aminated monoclinic HfO2(001), with 3.8 bridging NH2 and 3.8 bridging OH per nm², surface Hf atom (bonded to 5 O, and to F of the adsorbate; 1.4 Å below the adsorbate-free surface's top heavy atom) beside reacted WF6 (split into F5H2NW (with NH2 from the slab, on Hf and O) and F (on Hf)), coverage 0.95 per nm² by r2SCAN ΔSCF on r2SCAN+rVV10 geometries (remark: its lab check passed, but had no case like this; the surface is metastable, as it has a lower form; its calibration, in a metal, may not carry over; other products may be lower; less sure for a transition metal in a compound) -> binding energy E_b of the hafnium 4f7/2 level with respect to the vacuum level of the surface without adsorbates (calibrated to one measured line) 20.81 eV